| formula | space group | system | functional | remark | result |
|---|---|---|---|---|---|
| BiZrHfSb | - | (112̄0) thin film, about 10 Å thick | r2SCAN | - | workfunction 3.97 eV |
| Al₂In₃PAs₄ (100) surface | Imm2, No. 44 | 6.2 Å film | LDA | - | calculated direct band gap 0.658 eV |
| InScY₆N₈ | P2/m, No. 10 | Va_Y (q = 0) (site 4 of 4), 32-atom cell | LDA | doubtful | total magnetic moment per cell 0.000 Bohr magnetons; largest local magnetic moment (spin contribution) 0.000 Bohr magnetons |
| InPdPtZr | F4̄3m, No. 216 | Sn_In, 1 in 8 | r2SCAN+SOC | - | DOS within ~0.4 eV of E_F 0.530 states/eV per atom |
| SrTe₂ | I4/mcm, No. 140 | Liᵢ (q = 0), 48-atom cell, Te-rich | PBEsol | - | defect formation enthalpy ΔH_f -0.42 eV |
| Cd3Zn2S2Se3 | R3m | (11-20) surface, 6.1 Å film | PBEsol | - | surface energy σ 0.37 J m-2 |
| ZrBi₃Ag₂NaS₈ | C2/m, No. 12 | - | MACE-MPA-0 (machine-learned potential) | - | polycrystalline shear wave velocity 1.644 km/s; Debye temperature from elastic constants 189.9 K |
| indium(III) antimonide | Cmcm, No. 63 | Co_In (site 1 of 2), 8.33% Co | r2SCAN | - | average distance from the dopant site to its 8 nearest neighbors 2.895 Å; atomic volume change ΔΩ/Ω_0 -2.035 % |
| Co₄VHf | F4̄3m, No. 216 | Va_V (q = 0), 24-atom cell, from the pure elements | SevenNet-0 (machine-learned potential) | - | defect formation enthalpy ΔH_f 0.94 eV |
| Cu2ZnAlSe4 | I-42m | - | HSEsol | - | DOS within ~0.4 eV of E_F 0.391 states/eV per atom |
| YZrHCl | R3m | (11-20) surface, 7.0 Å film | r2SCAN | doubtful: it includes the strain energy of another functional's geometry | surface energy σ 0.71 J m-2 |
| K2AgVCl6 | P-3m1 | (10-10) surface, 5.9 Å film | HSE06 | - | calculated energy band gap 2.67 eV |
| AlGa₄InSb₆ | P2, No. 3 | Te_Sb (next to 1 Al, 2 Ga and 1 In), 1 in 24 | HSE06 | doubtful: the k-mesh, or the interpolation on it, may be too coarse | calculated max. energy gap near E_F 0.688 eV |
| Nb₃Ta₂TiC₃ | R3, No. 146 | Va_Ta (q = 0) (site 2 of 2), 36-atom cell | r2SCAN | - | DOS within ~0.4 eV of E_F 0.553 states/eV per atom |
| MnYSiN | - | (100) thin film, about 7 Å thick (on the ordered crystal's own axes), with Fe for the outermost Mn | LDA | - | workfunction 3.96 eV |
| In6GaSb7 | C2/m | - | r2SCAN+D4 | - | DOS within ~0.4 eV of E_F 0.550 states/eV per atom |
| Mg4IrCu | P4/mmm | - | r2SCAN+SOC | - | DOS within ~0.2 eV of E_F 0.290 states/eV per atom |
| PdPt₂Si₄ | R3̄m, No. 166 | - | PBEsol | - | DOS within ~0.4 eV of E_F 0.319 states/eV per atom |
| Hf2Ta3Ge4 | P21/c | Sb substituting for Ge (next to 1 Ge, 4 Hf and 4 Ta), 1 in 16 | r2SCAN-L | doubtful: it includes the strain energy of another functional's geometry | ΔE_sub 1.41 eV |
| S₄O₁₅I₂ | P1, No. 1 | - | TASK | - | calculated max. energy gap near E_F 3.159 eV; calculated energy of the lowest unoccupied state relative to the highest occupied state 3.159 eV |
| CoCuK₂H₆ (112̄0) surface | P3̄m1, No. 164 | 8.3 Å film | r2SCAN | - | surface energy σ 0.45 J m-2 |
| V₂NiF₁₂ | P1̄, No. 2 | 2D form, 2 layers | HISS | - | magnetic moment 0.13 μ_B/atom |
| ZnPd₄Sc₅ | P4/mmm, No. 123 | Va_Pd (q = 0) (site 2 of 2), 40-atom cell, from the pure elements | r2SCAN+SOC | doubtful: it includes the strain energy of another functional's geometry | defect formation enthalpy ΔH_f 2.38 eV |
| PdHfSi | Pnma, No. 62 | Nb_Hf, 1 in 8 | PET-OMat-S+D3(BJ) (machine-learned potential) | - | ΔE_sub 0.69 eV |
| In₂CoZrHf₅ | Amm2, No. 38 | - | r2SCAN | - | volume per atom 20.8 Å³/atom |
| Zr₄N₃ (100) surface | I4/mmm, No. 139 | 4.5 Å film | PBEsol | doubtful | workfunction 2.63 eV |
| CrMoNb₆ | I4/mmm, No. 139 | - | PBEsol | - | volume per atom 16.4 Å³/atom |
| Zr2PtGeSi | C2/m | - | r2SCAN | - | formation energy per atom -1.05 eV/atom |
| Cs2SnBr4I2 | I4/mmm | - | GAM | - | electron effective mass 0.37 m_e |
| ordered RbCl₀.₂I₀.₈ | Immm, No. 71 | - | PBEsol | - | directionally averaged hole effective mass (harmonic mean) 1.240 m_e; isotropic shear modulus μ (Hill approximation) 5.78 GPa; Hill Young's modulus E_H 14.90 GPa; VRH Poisson's ratio 0.288; v_L (polycrystal) 2.348 km/s |
| W2MoSe2Te4 | P3m1 | neutral Te vacancy (site 4 of 4), 36-atom cell, from the pure elements | rev-vdW-DF2 | - | defect formation enthalpy ΔH_f 2.32 eV |
| In₄AuNi (101) surface | P4/mmm, No. 123 | 11.0 Å film | HSE06 | doubtful: it includes the strain energy of another functional's geometry | surface energy σ 0.84 J m-2 |